Simulation summary

compound & symmetry & functional & remark & formation energy referenced to the Pm-3n phases of Ta₃Fe and Ti₃Fe [meV per atom] \\
\hline
Fe₂TaTi₅ & P-4m2 & MACE-MPA-0 (machine-learned potential) & doubtful: the cell and its end members may not have kept one structure & -0.130 \\